Computed values

formula	system	functional	result
gaseous CaO⁺	doublet, cation of: calcium monoxide	ωB97X-D3(BJ)	distance between the calcium and oxygen atoms 1.992 Å
gaseous Ca(dmap)2	dmap: 1-dimethylamino-2-propoxo	PBE0-D3(BJ)	coordination bond length Ca-O, central atom to ligand 2.128 Å; coordination bond length Ca-N, central atom to ligand 2.514 Å; IAO atomic charge at the Ca center 1.81 e; QTAIM charge on the central Ca 1.60 e